Simulation summary

At the r²SCAN + a Boltzmann size-effect model level, CaNiIn4 (space group Cmcm) ((011) top surface, current in that plane and perpendicular to [100], single crystal with fully diffuse surfaces) (remark: not checked against measurements; its bulk resistivity comes from a calculation that missed its lab check) shows a resistivity at 295 K for a film thickness of 5 nm of 43.6 uOhm cm, a resistivity at 295 K for a film thickness of 10 nm of 31.5 uOhm cm and a resistivity at 295 K for a film thickness of 20 nm of 25.3 uOhm cm.
According to r2SCAN, a Ga atom (with a share of the trapped electrons; neighbours O at 1.89, 1.91 and 1.94 Å; nearest metal Ga at 2.41 Å; 4.45 Å from the defect) at interstitial H (charge -1; as a hydroxyl; nearest metals Ga at 2.3 Å, Ga at 2.5 Å, Ga at 2.6 Å, Ga at 2.7 Å and Ga at 2.7 Å) in amorphous In-Ga oxide (In:Ga = 1:5) (remark: such values missed their lab check; a learned potential made the glass; metals trap two of the electrons, and in HSE06 such forms are almost never as stable as charge +1; includes a lasting rearrangement of the glass) has a nuclear quadrupole coupling constant C_Q of ⁷¹Ga of -12.1 MHz and an asymmetry parameter η of the electric field gradient tensor of 0.55.
At the DD-PBE0 on r²SCAN geometries level, an extra La atom in borosilicate glass with four B to 15 Si (mean over cells' lowest sites) (remark: not checked against measurements; the glass is a bond-switching model; charge or spin leaves the guest in some cells) shows a transition level ε(0/+) measured from the VBM of 7.67 eV.
According to r²SCAN+rVV10//rev-vdW-DF2, SiCl4 adsorbed on Si-terminated PtSi(011) (axes b < a < c) precovered with 3.8 PF3 per nm² (lateral cell area: 1.58 nm²) (remark: the same calculation in rev-vdW-DF2 missed its lab check on clean surfaces; the layer has a lower arrangement that the search missed) has an E_ads (negative if bound) of -0.43 eV and a change in adsorption energy relative to the clean surface (positive = weaker binding) of 0.01 eV.
At the LDA level, a (110) superlattice composed of the perovskites BaTiO₃ and BaZrO₃ (repeat unit of 1 then 1 cation planes, zero applied stress, space group P4mm, axes a ≤ b of the pseudocubic cell) (remark: not checked against measurements) shows an average polar displacement of Ti along a of 0.000 Å, an average Ti polar off-centering along b of 0.000 Å and a mean Ti polar displacement along the c axis of 0.202 Å.
At the PBEsol ΔSCF on r²SCAN+rVV10 geometries level, a surface O atom (bonded to 2 Ga, and to Ga of the adsorbate; 1.8 Å below the adsorbate-free surface's top heavy atom) beside the adsorbed product of the step O-GaEt2* + H2O → O-GaEt(OH)* + C2H6 (earlier: GaEt3 binds at O-H and loses Et as C2H6) on hydroxyl-terminated beta-Ga₂O₃ (010) surface carrying 5.8 OH/nm² at terminal sites and 5.8 OH/nm² at bridging sites (at a coverage of 0.73/nm²) (remark: its lab check passed, but had no case like this; the product may have lower forms) shows an O 1s core ionization energy (relative to the vacuum level of the surface with no adsorbate, calibrated using one experimental peak) of 536.09 eV and an oxygen 1s core-electron binding energy shift (ΔCEBE) from the same level in the substrate of 0.32 eV.
According to r²SCAN-D4/SMD//B3LYP-D4, the aqueous cleavage of the Si-N bond of Si(SiH3)2(NH2)-NHSiH3 (a cluster model of silicon-rich nitride) by water (associative route in pure H₂O, 3 explicit waters in addition to the reactants) (remark: this method missed its lab check) has a Gibbs free energy of association of the separated reactants into the reactant complex at 25 °C of 10.4 kJ mol⁻¹, a first transition-state free energy with respect to infinitely separated reactants (silicon–oxygen bond formation and hydrogen transfer, 25 °C) of 64.0 kJ mol⁻¹, a Gibbs free energy of the first intermediate (adduct) relative to the separated reactants at 25 °C of 2.0 kJ mol⁻¹, a ΔG(separated reactants → TS2) at 25 °C with 2 H transfers in TS2 of 60.2 kJ mol⁻¹, a ΔG of the second intermediate vs. separated reactants (adduct, 25 °C) of 25.7 kJ mol⁻¹ and a Gibbs free energy of TS3 (Si-N bond cleavage and H transfer) relative to the separated reactants at 25 °C of 42.6 kJ mol⁻¹.
At the r2SCAN level, chlorine interstitial (Cl_i) in amorphous In-Zn oxide with In:Zn = 1:3 (charge -1, as a chloride ion, with Cl bonded to Zn at 2.43 Å, Zn at 2.71 Å, Zn at 2.72 Å, In at 2.79 Å) (remark: a learned potential made the glass) shows a maximum harmonic wavenumber ν̃_max of the defect atoms, host held fixed of 247 cm⁻¹ and an AIM charge q(Cl) of that atom of -0.70 e.
At the r2SCAN level, a Ga atom (bonded to 5 O; 3.35 Å from the defect) at an O vacancy holding two H (charge 0; as two H on metals; the missing O was bonded to 2 In, 1 Ga and 1 Zn; nearest metals Zn at 2.1 Å, In at 2.2 Å, Ga at 2.3 Å, In at 2.4 Å and In at 3.3 Å) in non-crystalline In–Ga–Zn oxide with [In]:[Ga]:[Zn] = 1:2:1 (remark: such values missed their lab check; a learned potential made the glass) shows a nuclear quadrupole coupling constant C_Q of ⁷¹Ga of -19.0 MHz and an asymmetry parameter η of the electric field gradient tensor of 0.51.
At the PBEsol level, the band of the rock of CH3 bonded to O (4 modes per cell) at the reacting site after the step O-H* + SiPh(OMe)3 → O-SiPh(OMe)2* + MeOH on hydroxylated (0001) surface of α-Al₂O₃ at a bridging OH coverage of 15.3 nm⁻² (A_cell = 1.4 nm²) (remark: not checked against measurements; the product may have lower forms) shows an infrared band strength per cell for out-of-plane polarisation of 10 km/mol.
According to HISS, an O vacancy with added N near the interface of amorphous Al2O3 on amorphous InGaZnO4 (1.4 Å into the amorphous Al2O3 from interface 2) (remark: one site in one model; one charge is only metastable; the passivant doesn't stay bonded at the defect; includes a wider rearrangement of the stack; an unsure charge correction; the same calculation in HSE06 missed its lab check) has a thermodynamic charge-state transition energy (+4/+3) measured from the valence band top of amorphous InGaZnO₄ of 3.69 eV.
At the r²SCAN with semicore states level, an In atom (bonded to 6 O at 2.08 to 2.38 Å) in amorphous In-Ga-Zn oxide (In:Ga:Zn = 10:1:1) (defect-free, quenched sample 6) (remark: such values missed their lab check, which had only other elements; a learned potential made the glass) shows a C_Q(¹¹⁵In) of -253 MHz.
At the RPBE level, an O dangling bond attached through one Si back-bond near the SiO₂/Si(110) interface (5.7 Å into the amorphous SiO2 from interface 1, total charge 0, reaction: O-H → bare O + H on a nearby anion) (remark: one path at one site in one model; not checked against measurements) shows an E_TS − E_IS of 2.38 eV, a reverse activation energy of 0.16 eV and a ΔE_rxn of 2.22 eV.
At the ωB97X-D3(BJ) level, the reactant complex (RC) of the oxidative addition NiCl₂(g) + CH₃CH₂I(g) → Ni(C₂H₅)Cl₂I(g) (spin multiplicity 3) shows a ΔS with respect to the free reactants at 298 K and 1 bar of -133.9 J/(mol K), a Hirshfeld group charge Q of the atoms originating from the first reactant of -0.29 e and a net spin population on the first reactant fragment of 1.89.
At the HSE06 level, Al on Zr's site next to W on Hf's site in HfZrO4 (space group Pc) (polar orthorhombic phase, Hf and Zr in alternate (001) planes, charge +2, spin 1/2, about C1 symmetry, nucleus: O with 1 Al at 1.99 Å, 1 Zr at 2.06 Å and 1 Hf at 2.16 Å, 2.35 Å from the atom with the most spin) shows a p-projected spin magnetization within the atom's PAW sphere of 0.161 electrons.
At the LAK with a full core hole on r²SCAN geometries level, an O atom (neighbours Ga at 1.84 Å (which has 4 O), Ga at 1.88 Å (5 O), Zn at 1.97 Å (4 O)) in amorphous Ga-Zn oxide (Ga:Zn = 2:1) (defect-free, quenched sample 2, 1 eV broadening, energy scale calibrated to ZnO's measured peak) (remark: such values missed their lab check; a learned potential made the glass) shows an oxygen K-edge photoabsorption onset (defined by σ reaching 0.25 Mb) of 532.32 eV, an O K-edge XAS centroid (528–548 eV) of 538.67 eV and a position of the only O K-edge absorption peak of 534.4 eV.